First-principles data

## rhombohedral Na2LiRhCl6 in R3
vdW-DF results
C33: 24.82 GPa
C44: 6.69 GPa
Poisson's ratio (Hill): 0.274
vL (polycrystal): 3.502 km s⁻¹
isotropic aggregate VS: 1.955 km s⁻¹
Debye temperature from elastic constants: 221.3 K

## monoclinic Ga2Al2N3As in Cm
rSCAN results
remark: doubtful: it includes the strain energy of another functional's geometry
formation energy from the elements: -0.7 eV per atom

## trigonal YInGa in P3m1
DFT (PBEsol) results
K0: 65 GPa

## rock salt indium nitride in Fm-3m, under uniaxial strain of -1.5% in the [110] direction
DFT (PBEsol) results
calculated band gap Eg: 0.0 eV
lab value: InN (phase not stated): band gap 0.7 eV (298 K, low doping, approximate)

## trigonal In2Ga2NSb3 in P3m1
PET-OMAD-S (machine-learned potential) results
arithmetic mean of the Voigt and Reuss shear moduli: 19.86 GPa
Hill-averaged Young's modulus: 53.03 GPa
C11: 76.38 GPa
C12: 44.83 GPa
C13: 32.70 GPa
C33: 111.1 GPa

## monoclinic Cu3Sc2AlO6 in C2/m
r2SCAN-L results
calculated band gap Eg: 2.3 eV

## rhombohedral In2Ga3As4Sb in R3m, +1% biaxial strain parallel to (0001)
HSE06 hybrid DFT results
calculated band gap Eg: 0.0 eV

## trigonal WSi2C3 in P3m1
r2SCAN meta-GGA results
density of electronic states g(E) within roughly 0.2 eV on either side of the Fermi level: 0.250 states/eV per atom

## hexagonal Ti4C2PSe in P-6m2
MACE-MPA-0 (machine-learned potential) results
C44: 139.1 GPa
Poisson's ratio (Hill): 0.226
vL (polycrystal): 7.983 km s⁻¹
isotropic aggregate VS: 4.748 km s⁻¹
Debye temperature from elastic constants: 665.3 K

## monoclinic Zr6Al2GaC3 in C2/m, biaxially strained by -3% in the (001) plane, cell otherwise fixed
r2SCAN meta-GGA results
softest optical mode frequency at q = 0 (negative if unstable): 96.41 cm^-1

## trigonal In4Al2PSb5 in P3m1, +1.5% biaxial strain parallel to (0001)
r2SCAN meta-GGA results
strain energy per atom: 4.612 meV per atom
average in-plane stress (σxx + σyy)/2 (tensile > 0): 1.515 GPa

## tetragonal Pd2AgAl in P4/mmm
DFT (PBEsol) results
K0: 158 GPa

## hexagonal Ti3Cu4Ga2 in P-62m
r2SCAN meta-GGA results
ρ: 7.027 g cm⁻³
average nearest-neighbor distance ⟨dNN⟩: 2.458 Å
lattice parameter a: 6.264 Å
lattice parameter c: 3.736 Å
⟨d⟩ from the Ga site to its 9 NNs: 2.584 Å

## cubic FeTaF6 in Fm-3m, under uniaxial strain of +1% in the [001] direction
TM results
net spin moment: 0.4 μ_B/atom

## tetragonal Mg2YCo2 in I4/mmm
PBEsol+DMFT results
maximum long-time d-shell magnetic moment in the paramagnetic phase: 0.679 Bohr magnetons
max. d-shell μ_inst: 1.470 Bohr magnetons
quasiparticle mass enhancement: 2.493

## CaZnCN in P4/nmm
SCAN results
density of electronic states g(E) within roughly 0.2 eV on either side of the Fermi level: 0.218 states/eV per atom

## Pt2Pd3Cu in P4/mmm
HSE06 hybrid DFT results
atomic volume: 14 A^3/atom

## tetragonal Hf4NiGe in I422
optB88-vdW results
atomic volume: 19 A^3/atom

## trigonal Mg2Cd4Se5Te in P3m1
DFT (PBEsol) results
remark: doubtful: the gap is so narrow that the bands may be inverted
harmonic mean of the directional hole effective masses: 0.268 m_0

## YSc2InN4 in I-4m2, -2.4% biaxial strain in the (001) plane
r2SCAN meta-GGA results
atomic volume: 12 A^3/atom

## tetragonal CsBaP in P4/nmm
HSE06 hybrid DFT results
calculated smallest valence-to-conduction band gap at the same k-point: 1.556 eV

## monoclinic GaAl4As2N3 in C2
DFT (PBEsol) results
formation energy from the elements: -0.7 eV per atom

## cubic Hf2IrCu in Fm-3m
sX-LDA results
density of electronic states g(E) within roughly 0.2 eV on either side of the Fermi level: 0.588 states/eV per atom
average Fermi velocity: 4.351 10⁵ m/s

## rhombohedral zinc silicon nitride in R3m
vdW-DF-cx results
atomic volume: 11 A^3/atom